The neutral Al_P defect (next to 4 Ga) in Ga₄AlP₅ (Imm2) (30-atom cell, from the pure elements) was studied in LDA (remark: doubtful: it includes the strain energy of another functional's geometry), where its defect formation energy equals 2.77 eV.
Within r2SCAN, the neutral V_S defect (site 2 of 2) in a sheet of Al₄TeSeS₂ (32-atom cell, from the pure elements) is found to have a defect formation energy of 3.48 eV.